Computed values

Calculations on orthorhombic Cr2MoTiN4 [Pmm2] (P = 4.5 GPa) with HSE06 yield a largest spin moment on one atom of 2.826 μB.

Calculations on Ag2CoSnS4 [I-4] (-0.5% biaxial strain in the (001) plane) with PBEsol yield a largest spin moment on one atom of 1.898 μB, an energy relative to the unstrained cell of 0.190 meV/atom and a mean in-plane stress, positive in tension of -0.286 GPa.

With N12, we obtain for orthorhombic HgCoCd2Te4 [Pmm2] a largest spin moment on one atom of 1.955 μB.

Calculations on CsCrSb2S7 [C2] (spins 120° spiral) with PBEsol yield a largest spin moment on one atom of 2.518 μB and an energy relative to the parallel start of 0.749 meV per Cr atom.

Calculations on rhombohedral SnZrNi2O6 [R3] (spins antiparallel between neighbouring (0001) planes) with PBEsol+SOC yield a largest spin moment on one atom of 1.413 μB and a largest orbital moment on one atom, in size of 0.133 μB.

With WC, we obtain for tetragonal MnPb4Se2Te3 [I4mm] (remark: not the ground state) a largest spin moment on one atom of 4.599 μB.

Calculations on triclinic C10H14N4NiO10 [P-1] (P = 6 GPa) with rVV10 yield a largest spin moment on one atom of 1.586 μB.

Calculations on monoclinic Rh2MnSeO8 [P2/m] (in the MnRh2TeO8 lattice) with HSE06 yield a largest spin moment on one atom of 3.017 μB.